r²SCAN+rVV10 predicts that an unsupported 6-cation-layer Hf$_{0.5}$Zr$_{0.5}$O$_2$ (101) slab cleaved from the tetragonal P42/nmc phase (indexed on a 3.6 × 3.6 × 5.2 Å cell, Hf and Zr in alternate planes, with 2 H2O taken up on each face, doped with 1 Ti for Hf per 45 Å² cell, dopants in the second cation layer at the face with the higher vacuum level before doping) (remark: not checked against measurements; sensitive to the arrangement of H; the k-mesh can miss a band edge) has a vacuum level minus VBM at the face whose vacuum level was higher before doping of 7.03 eV, an ionisation energy at the face with the lower vacuum level before doping of 6.75 eV, an EA, face with the higher undoped vacuum level of 3.31 eV, an electron affinity at the face with the lower vacuum level before doping of 3.03 eV and a computed electronic band gap (counting any surface states) of 3.72 eV.
r²SCAN+rVV10 gives an M-phase (P21/c) Hf$_{0.5}$Zr$_{0.5}$O$_2$ (110) film with 8 layers of metal ions and vacuum on both sides (alternating Hf/Zr layers, coverage of 3 HF per 38 Å² surface cell on each side) (remark: not checked against measurements; sensitive to the arrangement of H; the k-mesh can miss a band edge) an ionization energy (IE) on the side with the higher vacuum energy of 8.09 eV, an IE (lower-E$_{vac}$ face) of 7.97 eV, an E$_{vac}$ − E$_{CBM}$ at the surface with the higher vacuum level of 3.60 eV, a depth of the conduction band minimum below the lower of the two surface vacuum levels of 3.48 eV and a computed electronic band gap (counting any surface states) of 4.50 eV.
HSE06 on r²SCAN+rVV10 geometries predicts that an unsupported w-AlN(0001) film (P6_3mc, 2 cation layers) ((2×2) cell, OH⁻(ads) on the (+) face, H⁺(ads) on the (−) face, 3 of each per 33 Å²) (remark: not checked against measurements; it may have no barrier to the lower form; sensitive to the arrangement of H; only metastable; the k-mesh can miss a band edge) has an ionisation energy of the positively polarised face of 6.97 eV, an ionization potential of the negatively polarized surface of 4.75 eV, an electron affinity E$_{vac}$ − E$_C$ on the side with positive bound polarization charge of 3.08 eV, an electron affinity χ of the negatively poled surface of 0.86 eV and a computed electronic band gap (counting any surface states) of 3.89 eV.
r²SCAN+rVV10 gives a free-standing (110) film of 10 cation layers cut from rock salt (Fm-3m) GaN (2×2 cell, with 3 H2O taken up on each face per 50 Å² cell) (remark: not checked against measurements; the film's outer layers changed phase; sensitive to the arrangement of H; the k-mesh can miss a band edge) an energy from the valence band maximum to the vacuum level (average of both surfaces) of 3.88 eV, an electron affinity referenced to the mean vacuum level of the two surfaces of 1.92 eV and a computed electronic band gap (counting any surface states) of 1.97 eV.
one-shot HSE06 on r²SCAN+rVV10 orbitals and geometries predicts that an M-phase (P21/c) HfO$_2$ (001) film with 6 layers of metal ions and vacuum on both sides ((2×1) slab cell, clean, 1 Be-for-Hf substitution and 1 V_O per 53 Å² surface unit cell, dopants at the slab centre) (remark: not checked against measurements; the doped film is only metastable; the k-mesh can miss a band edge) has an ionization energy (IE) on the side with the higher vacuum energy of 8.17 eV, an IE (lower-E$_{vac}$ face) of 7.20 eV, an E$_{vac}$ − E$_{CBM}$ at the surface with the higher vacuum level of 3.66 eV, a depth of the conduction band minimum below the lower of the two surface vacuum levels of 2.69 eV and a computed electronic band gap (counting any surface states) of 4.51 eV.
one-shot HSE06 on r²SCAN+rVV10 orbitals and geometries predicts that a free-standing (-111) film of 6 cation layers cut from monoclinic (P21/c) Hf0.5Zr0.5O2 (Hf and Zr in alternate planes, with 2 H2O taken up on each face, doped with 1 Sr for Hf and 1 O vacancy per 44 Å² cell, dopants in the middle layers) (remark: not checked against measurements; sensitive to the arrangement of H; the k-mesh can miss a band edge) has a vacuum level minus VBM at the face whose vacuum level was higher before doping of 7.27 eV, an ionisation energy at the face with the lower vacuum level before doping of 7.35 eV, an EA, face with the higher undoped vacuum level of 2.10 eV, an electron affinity at the face with the lower vacuum level before doping of 2.17 eV and a computed electronic band gap (counting any surface states) of 5.18 eV.
one-shot HSE06 on r²SCAN+rVV10 orbitals and geometries gives an M-phase (P21/c) Hf$_{0.5}$Zr$_{0.5}$O$_2$ ($\bar{1}$11) film with 6 layers of metal ions and vacuum on both sides (planes alternating Hf and Zr, unpassivated, 2 Ga substituting Hf plus 1 O vacancy per 44 Å² surface cell, dopants mid-film) (remark: not checked against measurements; the k-mesh can miss a band edge) an ionization energy (IE) on the side with the higher vacuum energy of 7.67 eV, an IE (lower-E$_{vac}$ face) of 7.55 eV, an E$_{vac}$ − E$_{CBM}$ at the surface with the higher vacuum level of 2.65 eV, a depth of the conduction band minimum below the lower of the two surface vacuum levels of 2.53 eV and a computed electronic band gap (counting any surface states) of 5.02 eV.
one-shot HSE06 on r²SCAN+rVV10 orbitals and geometries predicts that the 10-cation-layer free-standing (110) slab of NaCl-type ZnO (Fm-3m) ((2×2) surface cell of 51 Å², 3 H$_2$O adsorbed per side) (remark: not checked against measurements; sensitive to the arrangement of H; the k-mesh can miss a band edge) has an energy from the valence band maximum to the vacuum level (average of both surfaces) of 5.56 eV, an electron affinity referenced to the mean vacuum level of the two surfaces of 2.50 eV and a computed electronic band gap (counting any surface states) of 3.07 eV.
one-shot HSE06 on r²SCAN+rVV10 orbitals and geometries gives a free-standing fluorite (Fm-3m) CeO$_2$(100) slab with 6 cation layers (29 Å² surface cell, each side modified by 1 × (−3 O, +2 N)) (remark: this method missed its lab check; the k-mesh can miss a band edge) a mean bulk-based ionization potential (IP) of the top and bottom surfaces of 6.18 eV.
one-shot HSE06 on r²SCAN+rVV10 orbitals and geometries predicts that a free-standing (001) film of 6 cation layers cut from monoclinic (P21/c) Hf0.5Zr0.5O2 (Hf and Zr in alternate planes, 2×1 cell, bare, doped with 1 Ca for Hf and 1 O vacancy per 53 Å² cell, dopants in the outermost cation layer at the face with the lower vacuum level before doping) (remark: not checked against measurements; the k-mesh can miss a band edge) has a vacuum level minus VBM at the face whose vacuum level was higher before doping of 8.77 eV, an ionisation energy at the face with the lower vacuum level before doping of 7.34 eV, an EA, face with the higher undoped vacuum level of 3.57 eV, an electron affinity at the face with the lower vacuum level before doping of 2.14 eV and a computed electronic band gap (counting any surface states) of 5.21 eV.
one-shot HSE06 on r²SCAN+rVV10 orbitals and geometries predicts that a free-standing (001) film of 6 cation layers cut from monoclinic (P21/c) ZrO2 (2×1 cell, bare, doped with 1 Nb for Zr and 1 N for O per 54 Å² cell, dopants in the middle layers) (remark: not checked against measurements; the k-mesh can miss a band edge) has an ionization energy (IE) on the side with the higher vacuum energy of 8.73 eV, an IE (lower-E$_{vac}$ face) of 8.56 eV, an E$_{vac}$ − E$_{CBM}$ at the surface with the higher vacuum level of 3.91 eV, a depth of the conduction band minimum below the lower of the two surface vacuum levels of 3.74 eV and a computed electronic band gap (counting any surface states) of 4.82 eV.
r²SCAN+rVV10 gives a polar o-phase (Pca21) HfO$_2$ (010) film with 6 layers of metal ions and vacuum on both sides (2×1 surface supercell, polar axis c, bare, 1 Si on the Hf sublattice per 53 Å² cell, dopants in the middle layers) (remark: not checked against measurements; the k-mesh can miss a band edge) a vacuum level minus VBM at the face whose vacuum level was higher before doping of 8.18 eV, an ionisation energy at the face with the lower vacuum level before doping of 8.09 eV, an EA, face with the higher undoped vacuum level of 3.97 eV, an electron affinity at the face with the lower vacuum level before doping of 3.88 eV and a computed electronic band gap (counting any surface states) of 4.21 eV.
one-shot HSE06 on r²SCAN+rVV10 orbitals and geometries predicts that a free-standing (100) film of 6 cation layers cut from polar orthorhombic (Pca21) HfO2 (polar axis c, 1×2 cell, bare, doped with 1 Ca for Hf and 1 O vacancy per 51 Å² cell, dopants in the middle layers) (remark: not checked against measurements; the doped film is only metastable; the k-mesh can miss a band edge) has an ionization energy (IE) on the side with the higher vacuum energy of 8.45 eV, an IE (lower-E$_{vac}$ face) of 7.92 eV, an E$_{vac}$ − E$_{CBM}$ at the surface with the higher vacuum level of 3.39 eV, a depth of the conduction band minimum below the lower of the two surface vacuum levels of 2.86 eV and a computed electronic band gap (counting any surface states) of 5.06 eV.
one-shot HSE06 on r²SCAN+rVV10 orbitals and geometries gives a polar o-phase (Pca21) Hf$_{0.5}$Zr$_{0.5}$O$_2$ (100) film with 6 layers of metal ions and vacuum on both sides (c the polar axis, planes alternately Hf and Zr, 1×2 in-plane supercell, bare, 2 Hf replaced by Nd and 1 missing O per 51 Å² cell, dopants in the middle layers) (remark: not checked against measurements; the doped film is only metastable; the k-mesh can miss a band edge; 4f levels left out) a vacuum level minus VBM at the face whose vacuum level was higher before doping of 8.07 eV, an ionisation energy at the face with the lower vacuum level before doping of 8.41 eV, an EA, face with the higher undoped vacuum level of 3.19 eV, an electron affinity at the face with the lower vacuum level before doping of 3.53 eV and a computed electronic band gap (counting any surface states) of 4.88 eV.
r²SCAN+rVV10 gives a free-standing (110) film of 4 cation layers cut from α-PbO2-type (Pbcn) TiO2 (indexed on a 4.5 × 5.5 × 4.9 Å cell, with 2 H2O taken up on each face per 35 Å² cell) (remark: the same calculation in HSE06 missed its lab check; sensitive to the arrangement of H; the k-mesh can miss a band edge) a mean bulk-based ionization potential (IP) of the top and bottom surfaces of 7.83 eV.
one-shot HSE06 on r²SCAN+rVV10 orbitals and geometries predicts that an unsupported w-AlN(0001) film (P6_3mc, 7 cation layers) (2×2 cell, 3 OH⁻ on the positive face and 3 H⁺ on the negative face, 1 Lu substituting Al per 33 Å² cell, dopants in the outermost cation layer of the negative face) (remark: not checked against measurements; sensitive to the arrangement of H; the k-mesh can miss a band edge; 4f levels left out) has an ionisation energy of the positively polarised face of 6.02 eV, an ionization potential of the negatively polarized surface of 4.46 eV, an electron affinity E$_{vac}$ − E$_C$ on the side with positive bound polarization charge of 2.44 eV, an electron affinity χ of the negatively poled surface of 0.87 eV and a computed electronic band gap (counting any surface states) of 3.59 eV.
one-shot HSE06 on r²SCAN+rVV10 orbitals and geometries gives an unsupported (010) nanosheet comprising 6 cationic layers of orthorhombic Pbcn-HfO$_2$ (hkl in the 4.9 × 5.7 × 5.2 Å cell setting, 1 H$_2$O/25 Å² adsorbed on each face) (remark: not checked against measurements; it may have no barrier to the lower form; sensitive to the arrangement of H; only metastable; the k-mesh can miss a band edge) an energy from the valence band maximum to the vacuum level (average of both surfaces) of 7.86 eV, an electron affinity referenced to the mean vacuum level of the two surfaces of 1.51 eV and a computed electronic band gap (counting any surface states) of 6.36 eV.
one-shot HSE06 on r²SCAN+rVV10 orbitals and geometries predicts that a free-standing (111) film of 5 cation layers cut from polar orthorhombic (Pca21) ZrO2 (polar axis c, with 4 H2O taken up on each face per 46 Å² cell) (remark: this method missed its lab check; some molecules are loosely bound and turn easily; sensitive to the arrangement of H; the k-mesh can miss a band edge) has a depth of the bulk valence band maximum below the vacuum level of the negative polar face of 7.17 eV.
one-shot HSE06 on r²SCAN+rVV10 orbitals and geometries predicts that an unsupported 6-cation-layer ZrO$_2$ (101) slab cleaved from the tetragonal P42/nmc phase (indices referred to a 3.6 × 3.6 × 5.2 Å cell, clean surfaces, 1 Be substituting for Zr and 1 O vacancy per 45 Å² surface cell, dopants in the top cation layer) (remark: not checked against measurements; the k-mesh can miss a band edge) has a dopant-side surface ionization potential of 7.28 eV, an IP (far surface) of 7.37 eV, an EA (surface nearest the dopants) of 2.31 eV, an electron affinity of the far surface of 2.40 eV and a computed electronic band gap (counting any surface states) of 4.97 eV.
one-shot HSE06 on r²SCAN+rVV10 orbitals and geometries predicts that a free-standing α-PbO$_2$-type (Pbcn) SnO$_2$(001) slab with 3 cation layers (indexing cell: 4.7 × 5.7 × 5.2 Å, adsorbates: none) (remark: this method missed its lab check; the k-mesh can miss a band edge) has a mean bulk-based ionization potential (IP) of the top and bottom surfaces of 9.27 eV.
one-shot HSE06 on r²SCAN+rVV10 orbitals and geometries predicts that a free-standing GeO$_2$(110) thin film (rutile, P42/mnm, 4 cation layers) ((2×1) surface cell of 36 Å², 4 HF adsorbed per side) (remark: not checked against measurements; some molecules are loosely bound and turn easily; sensitive to the arrangement of H; the k-mesh can miss a band edge) has an energy from the valence band maximum to the vacuum level (average of both surfaces) of 9.54 eV, an electron affinity referenced to the mean vacuum level of the two surfaces of 5.36 eV and a computed electronic band gap (counting any surface states) of 4.17 eV.
r²SCAN+rVV10 predicts that an unsupported 7-cation-layer slab model of the (0001) surface of α-Al$_2$O$_3$ (corundum, R$\bar{3}$c) (indexed on a 4.8 × 4.8 × 13.0 Å cell, 2×2 cell, bare, 2 Ca for Al and 1 O vacancy per 78 Å² cell, dopants in the second cation layer) (remark: not checked against measurements; the k-mesh can miss a band edge) has a dopant-side surface ionization potential of 5.84 eV, an IP (far surface) of 6.12 eV, an EA (surface nearest the dopants) of 1.43 eV, an electron affinity of the far surface of 1.71 eV and a computed electronic band gap (counting any surface states) of 4.41 eV.
r²SCAN+rVV10 predicts that the 7-cation-layer free-standing (100) slab of NaCl-type MgO (Fm-3m) (dopants in the second cation layer: 1 Zn for Mg in a bare 3×3 cell of 79 Å²) (remark: not checked against measurements; the k-mesh can miss a band edge) has a dopant-side surface ionization potential of 5.33 eV, an IP (far surface) of 5.32 eV, an EA (surface nearest the dopants) of 1.24 eV, an electron affinity of the far surface of 1.23 eV and a computed electronic band gap (counting any surface states) of 4.10 eV.
r²SCAN+rVV10 predicts that an M-phase (P21/c) Hf$_{0.5}$Zr$_{0.5}$O$_2$ (001) film with 6 layers of metal ions and vacuum on both sides (planes alternating Hf and Zr, 2×1 in-plane supercell, unpassivated, 1 Mg substituting Hf plus 1 O vacancy per 53 Å² surface cell, dopants mid-film) (remark: not checked against measurements; the k-mesh can miss a band edge) has a vacuum level minus VBM at the face whose vacuum level was higher before doping of 8.12 eV, an ionisation energy at the face with the lower vacuum level before doping of 7.34 eV, an EA, face with the higher undoped vacuum level of 4.04 eV, an electron affinity at the face with the lower vacuum level before doping of 3.27 eV and a computed electronic band gap (counting any surface states) of 4.08 eV.
r²SCAN+rVV10 predicts that a polar o-phase (Pca21) HfO$_2$ (010) film with 6 layers of metal ions and vacuum on both sides (polar axis c, 2×1 cell, bare, doped with 1 Al for Hf and 1 interstitial H per 53 Å² cell, dopants in the second cation layer at the face with the higher vacuum level before doping) (remark: not checked against measurements; the k-mesh can miss a band edge) has a vacuum level minus VBM at the face whose vacuum level was higher before doping of 7.77 eV, an ionisation energy at the face with the lower vacuum level before doping of 8.09 eV, an EA, face with the higher undoped vacuum level of 3.64 eV, an electron affinity at the face with the lower vacuum level before doping of 3.96 eV and a computed electronic band gap (counting any surface states) of 4.13 eV.
one-shot HSE06 on r²SCAN+rVV10 orbitals and geometries predicts that a free-standing (-111) film of 6 cation layers cut from monoclinic (P21/c) ZrO2 (bare, doped with 2 Ga for Zr and 1 O vacancy per 44 Å² cell, dopants in the outermost cation layer) (remark: not checked against measurements; the k-mesh can miss a band edge) has a dopant-side surface ionization potential of 7.86 eV, an IP (far surface) of 7.59 eV, an EA (surface nearest the dopants) of 2.69 eV, an electron affinity of the far surface of 2.42 eV and a computed electronic band gap (counting any surface states) of 5.17 eV.
one-shot HSE06 on r²SCAN+rVV10 orbitals and geometries predicts that an M-phase (P21/c) Hf$_{0.5}$Zr$_{0.5}$O$_2$ ($\bar{1}$11) film with 6 layers of metal ions and vacuum on both sides (planes alternating Hf and Zr, unpassivated, 2 Sc substituting Hf plus 1 O vacancy per 44 Å² surface cell, dopants mid-film) (remark: not checked against measurements; the k-mesh can miss a band edge) has an ionization energy (IE) on the side with the higher vacuum energy of 7.64 eV, an IE (lower-E$_{vac}$ face) of 7.49 eV, an E$_{vac}$ − E$_{CBM}$ at the surface with the higher vacuum level of 2.73 eV, a depth of the conduction band minimum below the lower of the two surface vacuum levels of 2.57 eV and a computed electronic band gap (counting any surface states) of 4.92 eV.
one-shot HSE06 on r²SCAN+rVV10 orbitals and geometries gives a free-standing (101) film of 6 cation layers cut from tetragonal (P42/nmc) ZrO2 (indexed on a 3.6 × 3.6 × 5.2 Å cell, bare, doped with 1 Ca for Zr and 1 O vacancy per 45 Å² cell, dopants in the middle layers) (remark: not checked against measurements; the doped film is only metastable; the k-mesh can miss a band edge) an ionization energy (IE) on the side with the higher vacuum energy of 7.89 eV, an IE (lower-E$_{vac}$ face) of 7.61 eV, an E$_{vac}$ − E$_{CBM}$ at the surface with the higher vacuum level of 2.43 eV, a depth of the conduction band minimum below the lower of the two surface vacuum levels of 2.14 eV and a computed electronic band gap (counting any surface states) of 5.46 eV.
r²SCAN+rVV10 predicts that an unsupported 6-cation-layer Hf$_{0.5}$Zr$_{0.5}$O$_2$ (101) slab cleaved from the tetragonal P42/nmc phase (indexed on a 3.6 × 3.6 × 5.2 Å cell, Hf and Zr in alternate planes, bare, doped with 1 Ce for Hf per 45 Å² cell, dopants in the middle layers) (remark: not checked against measurements; the k-mesh can miss a band edge) has an energy from the valence band maximum to the vacuum level (average of both surfaces) of 7.15 eV, an electron affinity referenced to the mean vacuum level of the two surfaces of 5.14 eV and a computed electronic band gap (counting any surface states) of 2.01 eV.
one-shot HSE06 on r²SCAN+rVV10 orbitals and geometries predicts that free-standing Al$_2$O$_3$(010) (θ parent phase, C2/m, thickness of 10 cation layers) (hkl in the 11.8 × 2.9 × 5.6 Å cell setting, 3 H$_2$O/64 Å² adsorbed on each face) (remark: not checked against measurements; sensitive to the arrangement of H; the k-mesh can miss a band edge) has an energy from the valence band maximum to the vacuum level (average of both surfaces) of 8.25 eV, an electron affinity referenced to the mean vacuum level of the two surfaces of 2.19 eV and a computed electronic band gap (counting any surface states) of 6.05 eV.
r²SCAN+rVV10 predicts that an unsupported 6-cation-layer ZrO$_2$ (101) slab cleaved from the tetragonal P42/nmc phase (indices referred to a 3.6 × 3.6 × 5.2 Å cell, clean surfaces, 2 Dy substituting for Zr and 1 O vacancy per 45 Å² surface cell, dopants in the top cation layer) (remark: not checked against measurements; the k-mesh can miss a band edge; 4f levels left out) has a dopant-side surface ionization potential of 6.58 eV, an IP (far surface) of 7.03 eV, an EA (surface nearest the dopants) of 2.43 eV, an electron affinity of the far surface of 2.89 eV and a computed electronic band gap (counting any surface states) of 4.14 eV.
r²SCAN+rVV10 predicts that a free-standing TiO$_2$(110) thin film (rutile, P42/mnm, 6 cation layers) ((2×1) slab cell, clean, 2 Sm-for-Ti substitution and 1 V_O per 38 Å² surface unit cell, dopants at the slab centre) (remark: not checked against measurements; the k-mesh can miss a band edge; 4f levels left out) has an ionization energy (IE) on the side with the higher vacuum energy of 7.87 eV, an IE (lower-E$_{vac}$ face) of 7.42 eV, an E$_{vac}$ − E$_{CBM}$ at the surface with the higher vacuum level of 5.66 eV, a depth of the conduction band minimum below the lower of the two surface vacuum levels of 5.21 eV and a computed electronic band gap (counting any surface states) of 2.21 eV.